Task: estimate the DFT (r2SCAN) result for LiCaSi2 (#62) (r2SCAN structure, axes b < a < c).
Answer: resistivity–mean free path product for transport along a, constant-λ approximation 37.1 ×10⁻¹⁶ Ω m², ρ₀λ product along b (constant mean free path approximation) 16.1 ×10⁻¹⁶ Ω m², ρλ along the c axis at constant λ 46.7 ×10⁻¹⁶ Ω m² and ρλ product (constant mean free path, from the direction-averaged conductivity) 27.1 ×10⁻¹⁶ Ω m²